- hexagonal Pd2Ge in P-62m: DFT (r2SCAN) unscreened plasma energy of free electrons 4.89 eV, least unscreened plasma energy over polarisations 4.55 eV, lowest plasmon 15.94 eV, sunlight absorbed by an opaque piece 43 %, daylight through a 10 nm film 18 %, width of hyperbolic range 0.00 eV
- TiPtGa₂ in P4/mmm: DFT (r2SCAN) unscreened plasma energy of free electrons 5.11 eV, least unscreened plasma energy over polarisations 4.67 eV, lowest plasmon 16.40 eV, sunlight absorbed by an opaque piece 43 %, daylight through a 10 nm film 25 %, width of hyperbolic range 0.00 eV
- Ca₄Bi₃ in I-43d: r2SCAN+rVV10 unscreened plasma energy of free electrons 1.91 eV, lowest plasmon 12.61 eV, sunlight absorbed by an opaque piece 65 %, daylight through a 10 nm film 45 %, mean interband ε2 from 800 to 2500 nm 12
- Mn₃AlC in Pm-3m: DFT (r2SCAN) unscreened plasma energy of free electrons 2.28 eV, lowest plasmon 16.17 eV, sunlight absorbed by an opaque piece 49 %, daylight through a 10 nm film 28 %, mean interband ε2 from 800 to 2500 nm 28
- Mg₂Pd₃Sn in R-3m: DFT (r2SCAN) unscreened plasma energy of free electrons 4.19 eV, least unscreened plasma energy over polarisations 3.08 eV, lowest plasmon 12.44 eV, plasmonic quality −ε1/ε2 at 633 nm 0.65, sunlight absorbed by an opaque piece 34 %, daylight through a 10 nm film 31 %
- Ca6Ni2Sn in Immm: DFT (r2SCAN) unscreened plasma energy of free electrons 1.92 eV, least unscreened plasma energy over polarisations 1.44 eV, lowest plasmon 10.51 eV, plasmonic quality −ε1/ε2 at 633 nm 0.08, sunlight absorbed by an opaque piece 47 %, daylight through a 10 nm film 33 %
- LaYIr in C2/m: DFT (r2SCAN) unscreened plasma energy of free electrons 3.88 eV, least unscreened plasma energy over polarisations 3.14 eV, lowest plasmon 12.84 eV, sunlight absorbed by an opaque piece 48 %, daylight through a 10 nm film 36 %, width of hyperbolic range 0.00 eV
- NiCu₄Al₅ in C2/m: DFT (r2SCAN) unscreened plasma energy of free electrons 6.61 eV, least unscreened plasma energy over polarisations 5.70 eV, lowest plasmon 16.35 eV, sunlight absorbed by an opaque piece 36 %, daylight through a 10 nm film 25 %, width of hyperbolic range 0.00 eV